DFT results

At the PBE level, InGa2PAs2 in Imm2 shows an average distance from In to its 4 nearest neighbors of 2.617 Å.
At the r2SCAN level, In5P3Sb2 in Cm shows an average distance from In to its 4 nearest neighbors of 2.672 Å.
According to PBEsol, AlIn₃P₂As₂ in Pm, monoclinic has an average distance from In to its 4 nearest neighbors of 2.588 Å and an average distance from Al to its 4 nearest neighbors of 2.422 Å.
According to PBE, In2Ga3As3Sb2 in Cm has an average distance from In to its 4 nearest neighbors of 2.701 Å and an average distance from Ga to its 4 nearest neighbors of 2.613 Å.